WOSe (P312) | r2SCAN+rVV10 | formation energy -1.3 eV/atom
Zr3GaFe2Mn2Y4Ca4O24 (Cc) | DFT-r2SCAN | bulk modulus 177 GPa
CaTiF6 (calcium fluorotitanate) (Fm-3m) | DFT-r2SCAN | calculated band gap 5.4 eV
AlAg3P2 (P2) | r2SCAN+rVV10 | formation energy -0.2 eV/atom
ZnMgTe2 (P-4m2) | DFT-HSE06 | net magnetic moment 0.0 μB/atom
Ba6Si (P21/m) | DFT-r2SCAN | volume 55 Å³/atom
ZnSb2 (I41/amd) | r2SCAN+rVV10 | density 5.72 g/cm³ | cohesive energy 2.46 eV/atom | states at Fermi level 0.068 per eV per atom
In2CdSiAs4 (I-42m) | r2SCAN+rVV10 | volume 26 Å³/atom
IrAlO3 (Pc) | DFT-r2SCAN (remark: the magnetic order is undecided) | net magnetic moment 0.0 μB/atom
Ca3CdSe4 (Pm-3m) | r2SCAN+rVV10 | net magnetic moment 0.0 μB/atom
RuCa2O5 (P21/c) | DFT-r2SCAN | formation energy -2.2 eV/atom
Ni2CoZrP (Pmmn) | r2SCAN+rVV10 | formation energy -0.7 eV/atom